Simulation summary

r2SCAN predicts that Tl$_2$K$_2$SeS in P2$_1$/c (superlattice with a 2 + 2 repeat) has a volume of 31.8 Å³/atom. PBEsol predicts that ordered InBr$_{0.5}$Cl$_{0.5}$ in Pmmn (superlattice with a 4 + 4 repeat) has an E$_f$ of -0.71 eV atom⁻¹. WC predicts that CrFePt₂ in Pmm2 (remark: not the ground state) has a density of states N(E) averaged over approximately E$_F$ ± 0.4 eV of 1.170 states/eV per atom, a spin polarization ratio near the Fermi energy of 0.43 % and a largest single-site spin moment (m$_{max}$) of 3.114 μ_B. MACE-MPA-0 (machine-learned potential) gives Ba$_2$La$_4$FeCo in R3m (superlattice with a 2 + 2 repeat) a volume of 36.9 Å³/atom.